First-principles data

| Formula | System | Theory | Remark | Result |
|---|---|---|---|---|
| CCHCC adsorbed on the Ru (10-11) facet | - | r2SCAN+rVV10//rev-vdW-DF2 | the same calculation in rev-vdW-DF2 missed its lab check | energy of formation from CH4(g) and H2(g) 4.56 eV |
| atomic Ni adsorbed on Al/Ni-terminated NiAl(110) precovered with 6.4 CH per nm² | simulation cell of 0.94 nm² in the surface plane | optB88-vdW//rev-vdW-DF2 | the same calculation in rev-vdW-DF2 missed its lab check on clean surfaces; the layer rearranges into a lower form than its reference | E_f vs. bulk Ni 0.43 eV; change in adsorption energy relative to the clean surface (positive = weaker binding) -0.49 eV |
| Mo(CH3NCH2)(N(CH3)2)3 adsorbed on Mo/N-terminated β-Mo2N(001) | - | optB88-vdW//rev-vdW-DF2 | the same calculation in rev-vdW-DF2 missed its lab check | reaction energy to form it from solid molybdenum and gaseous CH4, NH3 and H2 4.68 eV |
| a-In-Ga-Zn-O (In:Ga:Zn = 2:3:1) containing an O_i defect | at a site where it rests at charge 0 as a peroxide ion, with O bonded to Ga at 1.95 Å, In at 2.11 Å, and O bonded to Ga at 2.09 Å, In at 2.17 Å, In at 2.27 Å, Fermi level at the conduction band minimum, against ½O2 | HSE06 hybrid DFT | a learned potential made the glass; not checked against measurements, and a related check on crystals missed; a single hole may be bound too weakly; one site in one model; a lower form of another sort isn't counted | defect formation energy E^f[X^q] for q = -1 0.36 eV |
| a-In-Ga-Zn-O (In:Ga:Zn = 1:1:2) containing an Cl_i defect | at a site where it rests at charge -1 as a chloride ion, with Cl bonded to Zn at 2.46 Å, Zn at 2.56 Å, Zn at 2.61 Å, In at 2.72 Å, Fermi level at the conduction band minimum, against ½Cl2 | HSE06 hybrid DFT | a learned potential made the glass; not checked against measurements; one site in one model | defect formation energy E^f[X^q] for q = -1 -0.79 eV |
| water molecule taken up intact or as two OH groups by a loosely packed amorphous InGaZnO4 network of density 5.24 g/cm³ | at a site beside a void where it rests at charge 0 as two hydroxyls, with O bonded to Zn at 2.04 Å, In at 2.15 Å, In at 2.61 Å, and O bonded to Zn at 1.90 Å, Zn at 2.00 Å, Fermi level at the conduction band minimum, against water vapour | HISS | a learned potential made the glass; not checked against measurements, and a related check on crystals missed; without dispersion; one site in one model | defect formation energy E^f[X^q] for q = 0 -1.38 eV |
| SiHOC(CH3)(CHC(CH3)(O)) adsorbed on the Ir(211) surface | - | rev-vdW-DF2 | this method missed its lab check | energy of formation from CH4(g), H2O(g), SiH4(g) and H2(g) 0.89 eV |
| SiHN(C(CH3)(NCH(CH3)2))(CH(CH3)2) adsorbed on Ni/Si-terminated NiSi(111) | - | RPBE//rev-vdW-DF2 | the same calculation in rev-vdW-DF2 missed its lab check; the surface itself rearranges | energy of formation from CH4(g), NH3(g), SiH4(g) and H2(g) 7.91 eV |
| CH2CHCH2 adsorbed on Co(0001) | - | r2SCAN+rVV10//rev-vdW-DF2 | the same calculation in rev-vdW-DF2 missed its lab check | energy of formation from CH4(g) and H2(g) 1.91 eV |
| SiClF2 on CsCl-structured RuSi(110), mixed Ru/Si termination | - | r2SCAN+rVV10//rev-vdW-DF2 | the same calculation in rev-vdW-DF2 missed its lab check | energy of formation from HF(g), SiH4(g), HCl(g) and H2(g) -4.97 eV |
| CH3C(CH)(CH3)NH2 adsorbed on the Ni (111) facet | - | rev-vdW-DF2 | this method missed its lab check | formation energy relative to CH4(g), NH3(g) and H2(g) 2.31 eV |
| Cl on O's site in amorphous In-Ga-Zn oxide (In:Ga:Zn = 4:2:3) | at an O site originally bonded to Ga at 1.82 Å, Zn at 1.97 Å, Zn at 2.02 Å, In at 2.26 Å, Fermi level at the conduction band minimum, against ½Cl2 and ½O2 | HSE06 hybrid DFT | a learned potential made the glass; not checked against measurements; one site in one model; includes a lasting rearrangement of the glass | defect formation energy E^f[X^q] for q = +1 1.92 eV; defect formation energy E^f[X^q] for q = -1 3.50 eV |
| cyclo[C(CH2CH3)(SiI)CHCHCHCH] adsorbed on Si-terminated NiSi2(111) | - | RPBE//rev-vdW-DF2 | the same calculation in rev-vdW-DF2 missed its lab check | energy of formation from CH4(g), SiH4(g), HI(g) and H2(g) 7.64 eV |
| AlH(Me-amd) adsorbed on Al/Sc-terminated Al3Sc(111) | Me-amd: N,N'-dimethylacetamidinate | RPBE//rev-vdW-DF2 | the same calculation in rev-vdW-DF2 missed its lab check | reaction energy to form it from solid aluminum and gaseous CH4, NH3 and H2 4.01 eV |
| atomic Si adsorbed on Co/Si-terminated CoSi(100) | - | optB88-vdW//rev-vdW-DF2 | the same calculation in rev-vdW-DF2 missed its lab check | energy of formation from SiH4(g) and H2(g) -0.15 eV |
| NH2NH adsorbed on the Rh (111) facet | - | rev-vdW-DF2 | this method missed its lab check | energy of formation from NH3(g) and H2(g) 0.45 eV |